According to r²SCAN, Sb4SiS8 (F-43m) has an electron effective mass of 0.35 m_e. At the HISS+SOC level, ordered In₀.₅Ga₀.₅Se₀.₅Te₀.₅ (P6₃mc) shows an electron effective mass of 0.14 m_e. At the r²SCAN level, NaGeP (P6₃mc) shows an electron effective mass of 0.28 m_e. At the r²SCAN level, Cs2MgBr3Cl (Immm) shows an electron effective mass of 0.39 m_e. At the r²SCAN+SOC level, RbMgIrCl₆ (P312) (remark: doubtful) shows an electron effective mass of 6.39 m_e. At the PBEsol+D3(BJ) level, Mg₂GeO₄ (R3̄) shows an electron effective mass of 0.38 m_e. According to PBEsol+D3(BJ), La₆AgAuO₁₂ (C2/m) has an electron effective mass of 1.88 m_e. According to r²SCAN, BeSiSb2 (I-42d) has an electron effective mass of 0.31 m_e. According to r²SCAN, Rb₂KOCl (Cmcm) has an electron effective mass of 0.42 m_e. At the HSE level, Cs₃K₃TeS₂Se₃ (R3) shows an electron effective mass of 0.43 m_e. According to BLYP, SrY₂O₄ (Fd3̄m) has an electron effective mass of 0.44 m_e. According to HSE, MgLi₂SiSTe₃ (Cm) has an electron effective mass of 0.38 m_e. At the TASK level, PbZnTe₂ (P3m1) shows an electron effective mass of 0.15 m_e. At the SCAN level, BaMgBiH (P3m1) shows an electron effective mass of 0.24 m_e. According to HSE, NaLiH2Se2 (Pnn2) has an electron effective mass of 0.39 m_e. According to TASK, GaSBr (Pmn2₁) has an electron effective mass of 0.52 m_e.